MgBe2S3 (space group Cc) by r²SCAN -> largest eigenvalue of κ_lat (r2SCAN, phonon BTE, T = 300 K) 22.50 W m-1 K-1, r2SCAN isotope effect P = (κ_pure − κ_nat)/κ_nat on the lattice thermal conductivity at room temperature 2.54 %
MgBe2Te3 (space group Cc) by r2SCAN+rVV10 -> largest eigenvalue of κ_lat (r2SCAN, phonon BTE, T = 300 K) 16.03 W m-1 K-1, isotope effect P = κ_pure/κ_nat − 1 on the lattice thermal conductivity at room temperature in vdW-corrected r2SCAN 13.7 %
CdBeTe2 (space group Pna21) by r2SCAN+rVV10 -> largest eigenvalue of κ_lat (r2SCAN, phonon BTE, T = 300 K) 6.11 W m-1 K-1, isotope effect P = κ_pure/κ_nat − 1 on the lattice thermal conductivity at room temperature in vdW-corrected r2SCAN 2.2 %
HgCdSeS (space group R3m) by r²SCAN -> largest eigenvalue of κ_lat (r2SCAN, phonon BTE, T = 300 K) 1.33 W m-1 K-1